DFT results

SOGGA11 run on SnAl2I4Br2 [P1] (remark: doubtful: it includes the strain energy of another functional's geometry) finished: E_mix (ref. Al2SnI6 and Al2SnBr6, both R3) = 3.060 meV atom⁻¹